Computed values

| compound | space group | case | functional | remark | result | experiment |
|---|---|---|---|---|---|---|
| LuPb$_{2}$VO$_{6}$ | P4/mmm | - | AM05 | doubtful: it includes the strain energy of another functional's geometry | formation energy from the elements -2.10 eV per atom | - |
| Pb$_{4}$Cd$_{4}$S$_{7}$Se | Cm | +2.4% uniaxial strain along [001] | LDA | - | calculated band gap E$_{g}$ 1.14 eV | - |
| Li$_{6}$Mn$_{5}$O$_{12}$ | C2 | - | PBE+U | - | volume per atom 9.2 Å³ per atom | - |
| Li$_{2}$TaNbO$_{6}$ | R3 | +2.4% biaxial strain in the (0001) plane | PBE | - | unit-cell edge length a 5.376 Å; length of lattice vector c 14.38 Å; D$_{calc}$ 5.313 g/cm^3; average nearest-neighbor distance 1.984 Å; minimum first-shell distance around Li 2.211 Å; maximum distance from Li to its first-shell neighbors 2.362 Å | - |
| NaLaPb2O6 | I-42m | - | PBE | - | volume per atom 15.0 Å³ per atom | - |
| HgZn$_{3}$S$_{3}$Se | P3m1 | - | Stillinger-Weber (force field) | without LO-TO splitting | highest-frequency Γ mode without LO–TO splitting 453 cm⁻¹ | - |
| ScInAl$_{2}$O$_{6}$ | R3 | -2% biaxial strain in the (10-10) plane | PBEsol | - | m$_{e}$* 0.42 m_e | - |
| NiSb$_{2}$O$_{4}$ | P4$_{2}$/mbc | - | PBE | not the ground state | formation energy from the elements -1.15 eV per atom | - |
| ordered MnSe$_{0.25}$Te$_{0.75}$ | P4mm | -0.5% biaxial strain in the (001) plane | r²SCAN+rVV10 | - | magnetic moment per atom 0.00 Bohr magnetons per atom | - |
| CrTiZrN$_{3}$ | P3m1 | - | r2SCAN | - | N(E) within ~0.2 eV of E$_{F}$ 0.343 states/eV per atom; degree of spin polarisation around E$_{F}$ -5.31 %; largest atomic spin magnetic moment 2.572 μB | - |
| Ta$_{4}$Co$_{7}$Ag | C2/m | - | LDA | doubtful: it includes the strain energy of another functional's geometry | formation energy from the elements -0.12 eV per atom | - |
| wurtzite BAs | P63mc | - | GW (G₀W₀@PBEsol) | - | calculated band gap E$_{g}$ 1.70 eV | BAs (zincblende, F-43m): band gap = 1.82 eV |
| TiGe$_{2}$O$_{6}$ | C2 | +1.5% uniaxial strain along [001] | optB88-vdW | - | m$_{e}$* 1.40 m_e | - |
| Ta$_{2}$RuIrO$_{8}$ | Cmmm | - | SevenNet-0 (machine-learned potential) | - | Hill shear modulus 63.68 GPa; Hill Young's modulus E$_{H}$ 174.6 GPa; ν$_{VRH}$ 0.371; polycrystalline longitudinal elastic wave velocity v$_{l}$ 5.735 km/s; polycrystalline transverse sound velocity 2.597 km/s; elastic Debye temperature θ$_{D}$ 386.5 K | - |
| NaBiZr$_{2}$O$_{6}$ | P4/mmm | - | PBEsol | doubtful | reciprocal of the direction-averaged inverse hole effective mass 1.657 m_e | - |
| hcp zinc | - | - | LDA | without LO-TO splitting | highest-frequency Γ mode without LO–TO splitting 164 cm⁻¹ | highest zone-centre phonon = 4.57 THz (hcp, 80 K, Γ3+ mode) |